Calculated properties

| formula | symmetry | functional | remark | ΔE_f [eV/atom] | observed |
|---|---|---|---|---|---|
| Co4NiAl3 | P4mm | GGA-PBEsol | - | -0.27 | - |
| rhombohedral TiSn2S6 (titanium tin sulfide) | No. 148 | PET-OMAD-S (machine-learned potential) | doubtful: it includes the strain energy of another functional's geometry | -0.68 | - |
| tetragonal Fe-Pt-Pd-Ni compound Fe2PtPdNi2 | No. 123 | PET-OMat-S (machine-learned potential) | - | -0.07 | - |
| tetragonal CsAgC2 (cesium silver carbide) | No. 131 | WC | doubtful: it includes the strain energy of another functional's geometry | 0.40 | - |
| fluorite-type tin dioxide | No. 225 | TPSS | doubtful: it includes the strain energy of another functional's geometry | -1.51 | SnO2 (tetragonal, P42/mnm): formation enthalpy -580.7 kJ/mol (298 K) |
| Hf8Ru3Pd | P4/mmm | PET-OMat-S (machine-learned potential) | - | -0.48 | - |
| tetragonal Cu6SnGe (copper tin germanide) | No. 123 | rMS-RPBEl | doubtful: it includes the strain energy of another functional's geometry | -0.01 | - |
| rhombohedral FSeSm | No. 166 | GGA-PBEsol | - | -2.49 | - |
| tetragonal C4MgO4 | No. 141 | HSE06 hybrid DFT | - | -0.99 | - |
| tetragonal ScRuNiGe2 (scandium ruthenium nickel germanide) | No. 119 | OFR2 | doubtful: it includes the strain energy of another functional's geometry | -0.54 | - |
| NiZnCl6 | R-3 | SevenNet-0 (machine-learned potential) | - | -0.51 | - |
| orthorhombic Ti-Ta-Mo compound TiTaMo4 | No. 65 | GGA-PBEsol | - | -0.18 | - |
| ZrTiIr | Imma | GGA-PBEsol | - | -0.78 | - |
| rhombohedral Hg2STe4Zn3 | No. 160 | MS2 | doubtful: it includes the strain energy of another functional's geometry | -0.30 | - |
| ScAuIn5 | P4/mmm | r2SCAN+D3(BJ)-ATM | - | -0.29 | - |
| MgHgSn2Sb4 | I-4 | GGA-PBEsol | - | -0.03 | - |
| orthorhombic B5N2PSb2 | No. 44 | GGA-PBEsol | - | 0.41 | - |
| tetragonal Ba2PtHgN (barium platinum mercury nitride) | No. 123 | HSE06 hybrid DFT | - | -0.54 | - |
| Pb4Sn2SeTe5 | P3m1 | DFT-LDA | - | -0.35 | - |
| cubic MgZr3N (magnesium zirconium nitride) | No. 221 | r2SCAN meta-GGA | - | -0.83 | - |
| monoclinic NaSnH (sodium tin hydride) | No. 11 | BEEF-vdW | - | -0.09 | - |
| tetragonal Pt-Ag compound Pt3Ag5 | No. 123 | PET-MAD-S 1.6 (machine-learned potential) | - | 0.00 | - |
| monoclinic ZrPtSi3 (zirconium platinum silicide) | No. 10 | HSE06 hybrid DFT | - | -0.72 | - |
| rhombohedral SrBi2HfO6 (strontium bismuth hafnium oxide) | No. 146 | MACE-MPA-0+D3(BJ) (machine-learned potential) | - | -2.47 | - |